BaSrTi2O6 [Fm-3m], -2.4% biaxial strain in the (001) plane / rigid-ion Morse (force field) / atomic volume 12.2 Å³ per atom